DFT results

Task: estimate the r2SCAN meta-GGA result for Zr3Ni4Ge4 in Immm (+1.2% biaxial strain in the (001) plane).
Answer: cell volume per atom 15 Å^3/atom

Q: What does MACE-MPA-0 (machine-learned potential) give for CrNi4 in I4/m?
A: The cell volume per atom is 11 Å^3/atom.

Task: estimate the HSE06 hybrid DFT result for Nb2MoO8 in Cmm2 (-2.4% uniaxial strain along [010]).
Answer: cell volume per atom 14 Å^3/atom

Q: What does vdW-DF-C09 give for Ag3CuSe2 in R32 (-0.5% biaxial strain in the (11-20) plane)?
A: The cell volume per atom is 21 Å^3/atom.